Simulation summary

PBE predicts that Ta₃NbO₁₀ [Pm] (+1.2% biaxial strain in the (001) plane) has a harmonic average of the effective mass of holes over crystal directions of 5.001 m_0.

r2SCAN predicts that ScAl3O6 [R3] (remark: doubtful) has a harmonic average of the effective mass of holes over crystal directions of 1.056 m_0.

r2SCAN predicts that La₂YSc₃O₉ [P4/mmm] has a harmonic average of the effective mass of holes over crystal directions of 0.745 m_0.

vdW-DF-cx gives an isolated sheet of CsF (on the lattice of TlF) a harmonic average of the effective mass of holes over crystal directions of 2.507 m_0.

PBE gives Ba₂ZrPbO₆ [P4/mmm] (remark: doubtful) a harmonic average of the effective mass of holes over crystal directions of 1.203 m_0.

GLLB-SC gives Sn2GeSeTe2 [P3m1] (+1% biaxial strain in the (0001) plane, other dimensions held) (remark: doubtful: the k-points may have missed a band edge, or a crossing of bands) a harmonic average of the effective mass of holes over crystal directions of 0.097 m_0.

PBEsol gives Tl₂CO₃ [P6₃/mcm] a harmonic average of the effective mass of holes over crystal directions of 0.359 m_0.

PBE predicts that ZnTiWO₆ [Cm] (+2% uniaxial strain along [100], other dimensions held) (remark: doubtful) has a harmonic average of the effective mass of holes over crystal directions of 1.964 m_0.

GLLB-SC predicts that CuGaPCl [I212121] (-0.5% biaxial strain in the (001) plane) has a harmonic average of the effective mass of holes over crystal directions of 0.547 m_0.

PBEsol gives m-HfO₂ (+1% biaxial strain in the (001) plane) a harmonic average of the effective mass of holes over crystal directions of 2.250 m_0.

PBEsol gives LuTa₃O₉ [P2₁/m] (remark: doubtful) a harmonic average of the effective mass of holes over crystal directions of 1.120 m_0.

PBEsol+D3(BJ) gives ZnInAlO₄ [Imma] (-1.5% uniaxial strain along [010]) (remark: doubtful) a harmonic average of the effective mass of holes over crystal directions of 1.847 m_0.